First-principles data

Calculations on Li and In co-doped wurtzite ZnO (8.33% and 8.33% of cation sites, respectively) (no applied stress, one SQS realization with cell contents Zn<sub>40</sub>Li<sub>4</sub>In<sub>4</sub>O<sub>48</sub>) with r2SCAN+rVV10 (remark: not checked against measurements) yield an electromechanical coupling factor kt² of 10.6 %.
With LDA, we obtain for Zn and Si co-doped wurtzite AlN (16.7% and 16.7% of cation sites, respectively) ((0001) film, +1% epitaxial strain, one Al<sub>32</sub>Zn<sub>8</sub>Si<sub>8</sub>N<sub>48</sub> SQS supercell) (remark: the same calculation in r2SCAN+rVV10 missed its lab check) an electromechanical coupling factor kt² of 6.6 %.